First-principles data

transition-state theory on rev-vdW-DF2//r2SCAN+rVV10 gives the reaction [C2H5O]* + MoCl5 → Cl* + [C2H5O]MoCl4 at a full inhibitor layer of ethanol (bound by EtOH + OH* → C2H5O* + H2O; 3.4 per nm²) on amorphous SiO2 with 4.1 OH per nm² (1.45 nm² cell, gas at 10 Pa) (remark: not checked against measurements; one patch of a glass that a learned potential made; the slab has a lower form; with estimated vibrations) a log10(net TOF / s⁻¹) at 250 °C, without competing reactions of -7.1, a log10(net TOF / s⁻¹) at 400 °C, without competing reactions of -5.9 and a log10(net TOF / s⁻¹) at 550 °C, without competing reactions of -5.1.